First-principles data

Crystal  Space group  Method  Result  experiment
Ta4Bi  P4/nmm  r2SCAN  density ρ 14.81 g/cm3; energy relative to competing phases 28 meV atom⁻¹; E_coh 6.80 eV atom⁻¹; electronic density of states at the Fermi level N(EF) 0.81 per eV per atom  -
zinc molybdenum oxide  I-4  r2SCAN  density ρ 2.50 g/cm3; energy relative to competing phases 43 meV atom⁻¹; E_coh 5.02 eV atom⁻¹  ZnMoO4 (P-1): density = 4.34 g/cm³
Ru2TaSi  Fm-3m  r2SCAN  density ρ 12.00 g/cm3; energy relative to competing phases 76 meV atom⁻¹; E_coh 6.81 eV atom⁻¹; electronic density of states at the Fermi level N(EF) 0.51 per eV per atom  -
Tl2MoO6  P321  r2SCAN  density ρ 8.38 g/cm3; energy relative to competing phases 60 meV atom⁻¹; E_coh 4.28 eV atom⁻¹  -